Simulation summary

Crystal  System  Theory  Remark  Lower bound of log10 of the Cu(111)-to-hydroxylated-Si₃N₄ uptake-rate ratio at 150 °C  Lower bound of log10 of the Cu(111)-to-hydroxylated-Si₃N₄ uptake-rate ratio at 250 °C  Lower bound of log10 of the Cu(111)-to-hydroxylated-Si₃N₄ uptake-rate ratio at 350 °C  Upper bound on log₁₀(r_Cu(111)/r_Si₃N₄) for hydroxylated Si₃N₄ at 150 °C  Upper bound on log₁₀(r_Cu(111)/r_Si₃N₄) for hydroxylated Si₃N₄ at 250 °C  Upper bound on log₁₀(r_Cu(111)/r_Si₃N₄) for hydroxylated Si₃N₄ at 350 °C
clean Cu(111) versus β-Si₃N₄(0001) with surface densities of 6.0 nm⁻² OH and 6.0 nm⁻² NH  initial uptake of HfCl4 after the inhibitor pyridine (100 Pa; a layer with a one-molecule gap in each cell wherever it stays), precursor supplied at 10 Pa  transition-state theory on optB88-vdW//r2SCAN+rVV10 (no better than guessing on published processes)  r2SCAN+rVV10 missed its lab check on sticking probabilities; first steps on ideal surfaces, not a film's selectivity; the limits are for a further step that takes 1 s or no time; the slab has a lower form; this approach missed its lab check on selectivity; uptake on Cu(111) is rough; uptake on hydroxylated Si3N4 may be too low  -8.1  -9.6  -4.6  6.5  6.2  6.0